Mg2HfZrRh4 (space group P4/mmm), neutral Mg vacancy (site 1 of 2), 32-atom cell, from the pure elements; r2SCAN meta-GGA; defect formation energy 2.57 eV